Simulation summary

ferroelectric orthorhombic (Pca2_1) Hf0.5Zr0.5O2 with 3.12% uncompensated oxygen vacancies (per O site), fully relaxed, one Hf16Zr16O62 SQS, uniform shift-across (SA) switching path through Pbcm, O passing through the cation planes by HSE06 on r2SCAN+rVV10 geometries (remark: not checked against measurements) -> polarisation switching barrier 163.6 meV per formula unit
Pca2_1 Hf0.5Zr0.5O2:(Al,Y) with 3.12% Al and 3.12% Y on the cation sublattice and 1.56% charge-compensating V_O on the O sublattice, stress-free, one Hf15Zr15AlYO63 SQS, most favourable unconstrained ferroelectric reversal path identified in a cell of 32 f.u. by LDA (remark: not checked against measurements) -> polarisation switching barrier 13.4 meV per formula unit
polar orthorhombic HfO2 (space group Pca2_1) with 6.25% of the cations replaced by In and 6.25% by Nb, fully relaxed, one Hf28In2Nb2O64 SQS, uniform shift-across (SA) switching path through Pbcm, O passing through the cation planes by PBEsol (remark: not checked against measurements) -> polarisation switching barrier 158.9 meV per formula unit, E_reversed − E_initial (dopants fixed in place) 1.5 meV per formula unit, c-axis spontaneous polarization, half the polarization change on switching 67.8 μC/cm²
wurtzite ZnO containing 50 at.% magnesium relative to total cations, (0001) film, ε_xx = ε_yy = 0%, single SQS cell (Zn24Mg24O48), lowest unconstrained switching pathway found, 48 f.u. switched by PBEsol (remark: not checked against measurements) -> polarisation switching barrier 52.6 meV per formula unit